Calculated properties

[r2SCAN+rVV10] shorted capacitor of monoclinic (P21/c) Hf0.5Zr0.5O2 (001) between Ti-ended TiN(111) electrodes, 8 cation planes thick, ordered alloy, clamped to the polar phase's lattice, twofold axis a along the polar phase's long axis, rock-salt TiN strained to fit the film, abrupt single-domain model, at the narrower of its two interfaces (remark: not checked against measurements; the film reconstructed here): Zr(film)–Ti(electrode) contacts per unit interface area = 13.9 per nm², min. contact length (film Zr to electrode Ti) = 2.94 angstrom, average contact length d_avg from zirconium in the film to titanium in the electrode = 3.43 angstrom